First-principles data

r²SCAN gives interstitial H (charge +1) in amorphous indium gallium zinc oxide with an atomic ratio of In:Ga:Zn = 1:1:4 (remark: not checked against measurements; a learned potential made the glass; with the core hole its sign may differ; most sites include a lasting rearrangement of the glass) a scatter (1σ) of the initial-state O 1s binding-energy shift (among 23 sites, each averaged over the O other than a hydroxyl's within 4 Å of the defect, relative to the same atoms without it) of 0.06 eV.